At the RS-DDH level, Cd2Ge3O8 (C2/m) (uniaxial strain ∥ [100]: +2.4%) shows a calculated smallest direct gap of 4.128 eV.